First-principles data

RbMgAs [P4/nmm] | GGA-PBEsol | elastic constant C13: 14.48 GPa | elastic constant C33: 33.76 GPa | elastic constant C44: 12.29 GPa | Poisson's ratio (Hill): 0.222 | polycrystalline P-wave velocity: 3.673 km s⁻¹ | speed of sound (shear waves, polycrystal): 2.195 km s⁻¹
LiZn₂AlO₄ [I-42m] | GGA-PBEsol | elastic constant C13: 109.8 GPa | elastic constant C33: 158.3 GPa | elastic constant C44: 77.64 GPa | Poisson's ratio (Hill): 0.329 | polycrystalline P-wave velocity: 6.525 km s⁻¹ | speed of sound (shear waves, polycrystal): 3.296 km s⁻¹
LaZnPN [R3m] | GGA-PBEsol | elastic constant C13: 55.73 GPa | elastic constant C33: 109.9 GPa | elastic constant C44: 32.91 GPa | polarization-averaged intraband plasma energy: 3.429 eV | in-plane Drude plasma frequency: 3.594 eV | free-carrier plasma energy in the c direction: 3.073 eV
NaAgPtH6 [P312] | GGA-PBEsol | elastic constant C13: 10.60 GPa | elastic constant C33: 29.45 GPa | elastic constant C44: 3.40 GPa | Poisson's ratio (Hill): 0.380
BeZn₂S₂Se [P3m1] | GGA-PBEsol | elastic constant C13: 45.91 GPa | elastic constant C33: 159.0 GPa | elastic constant C44: 31.81 GPa | Poisson's ratio (Hill): 0.298 | polycrystalline P-wave velocity: 5.466 km s⁻¹ | speed of sound (shear waves, polycrystal): 2.933 km s⁻¹
TlK₄CuO₂S [P4/mmm] | HISS+SOC | elastic constant C13: 23.24 GPa | elastic constant C33: 70.99 GPa | elastic constant C44: 7.62 GPa | Poisson's ratio (Hill): 0.330 | polycrystalline P-wave velocity: 3.684 km s⁻¹ | speed of sound (shear waves, polycrystal): 1.856 km s⁻¹
Li₄CuBr₅ [R3m] | GGA-PBEsol | elastic constant C13: 17.20 GPa | elastic constant C33: 38.54 GPa | elastic constant C44: 5.43 GPa | Poisson's ratio (Hill): 0.371 | polycrystalline P-wave velocity: 3.196 km s⁻¹ | speed of sound (shear waves, polycrystal): 1.448 km s⁻¹
CsRbCaH4 [I4mm] | GGA-PBEsol | elastic constant C13: 7.77 GPa | elastic constant C33: 33.79 GPa | elastic constant C44: 8.89 GPa | Poisson's ratio (Hill): 0.224 | polycrystalline P-wave velocity: 3.440 km s⁻¹ | speed of sound (shear waves, polycrystal): 2.052 km s⁻¹
AuScS2 [R-3m] | DFT-LDA | elastic constant C13: 71.42 GPa | elastic constant C33: 291.6 GPa | elastic constant C44: 6.02 GPa | Poisson's ratio (Hill): 0.389
SrMg5Sb4 [P-3m1] | GGA-PBEsol | elastic constant C13: 23.33 GPa | elastic constant C33: 74.00 GPa | elastic constant C44: 19.45 GPa | Poisson's ratio (Hill): 0.292 | polycrystalline P-wave velocity: 4.117 km s⁻¹ | speed of sound (shear waves, polycrystal): 2.232 km s⁻¹
MgCdZnO₃ [P6₃mc] | GGA-PBEsol | elastic constant C13: 91.62 GPa | elastic constant C33: 197.4 GPa | elastic constant C44: 27.41 GPa | Poisson's ratio (Hill): 0.374 | polycrystalline P-wave velocity: 5.526 km s⁻¹ | speed of sound (shear waves, polycrystal): 2.482 km s⁻¹
MgPdGa [P-6m2] | GGA-PBEsol | elastic constant C13: 47.10 GPa | elastic constant C33: 134.8 GPa | elastic constant C44: 31.34 GPa | polarization-averaged intraband plasma energy: 6.385 eV | in-plane Drude plasma frequency: 7.058 eV | free-carrier plasma energy in the c direction: 4.762 eV